Simulation summary

Crystal & Space group & Case & Functional & Density of states within about 0.4 eV of the Fermi level [states/eV per atom] \\
\hline
SnTiNb2S8 & P3m1 & on the lattice of SnZrNb2S8 & r²SCAN+D3(BJ)-ATM & 0.391 \\